Computed values

With r2SCAN, we obtain for Ca2CuNSe (space group P4/mmm) a heat of formation of -1.2 eV/atom.

With r²SCAN+rVV10, we obtain for LiTlZnTe₂ (space group C2/m) a heat of formation of -0.6 eV/atom.

Calculations on Rb₃PaO₄ (space group P2/c) with r2SCAN yield a heat of formation of -2.6 eV/atom.

With r2SCAN, we obtain for Pd₆PtAu₅ (space group Immm) a heat of formation of -0.1 eV/atom.

With r2SCAN, we obtain for La₆YIn₂ (space group C2/m) a heat of formation of -0.3 eV/atom.

Calculations on CoSeO₃·H₂O (space group P2₁/c) with r²SCAN+U+rVV10 yield a heat of formation of -1.1 eV/atom.

Calculations on BiCrO₃ (space group R3m) with r²SCAN+U yield a heat of formation of -1.8 eV/atom.

Calculations on ScMgPd₄Ga₂ (space group P4/mmm) with r2SCAN yield a heat of formation of -0.8 eV/atom.

Calculations on K4Pa3SnO12 (space group Im-3m) with r2SCAN yield a heat of formation of -2.9 eV/atom.

With r²SCAN+rVV10, we obtain for CaY₅Sb₆ (space group C2/m) a heat of formation of -1.3 eV/atom.

With r2SCAN, we obtain for Hf₄GeN₂ (space group Cmcm) a heat of formation of -1.3 eV/atom.

Calculations on Fe₃PtP₈ (space group P2/m) with r2SCAN yield a heat of formation of -0.4 eV/atom.

With r2SCAN, we obtain for Ba₂Zn₃InGe₄ (space group P-4m2) a heat of formation of -0.4 eV/atom.

With r2SCAN, we obtain for Ni5Pt6 (space group P1) a heat of formation of -0.1 eV/atom.

Calculations on BaBiRuO₆ (space group P312) with r2SCAN yield a heat of formation of -1.6 eV/atom.

With r²SCAN+rVV10, we obtain for Rb2KBP2 (space group C2/c) a heat of formation of -0.5 eV/atom.

Calculations on GdBi₃V₄O₁₆ (space group C222) with r2SCAN yield a heat of formation of -2.4 eV/atom.

With r2SCAN, we obtain for Pd₄PtAu₃ (space group I4/mmm) a heat of formation of -0.1 eV/atom.

With r²SCAN+rVV10, we obtain for RaYAgS₃ (space group C2/m) a heat of formation of -1.9 eV/atom.

With r2SCAN, we obtain for Fe₃Co₄Rh (space group P4/mmm) a heat of formation of -0.1 eV/atom.

Calculations on La₅Au₃ (space group P6₃/mcm) with r2SCAN yield a heat of formation of -0.7 eV/atom.

Calculations on Ag₂PbNpCl₈ (space group P-1) with r²SCAN+rVV10 yield a heat of formation of -1.5 eV/atom.

With r2SCAN, we obtain for Pd₅Cu₆Au (space group Cmmm) a heat of formation of -0.1 eV/atom.

Calculations on SrGa₂GeO₆ (space group C2/c) with r2SCAN yield a heat of formation of -2.2 eV/atom.